Computed values

Al₂AsIn₂P₂Sb (Pmm2) by PW91 (remark: doubtful: it includes the strain energy of another functional's geometry) → mixing energy relative to In₄P₂AsSb and Al₄P₂AsSb in the Pmm2 structure 16.17 meV/atom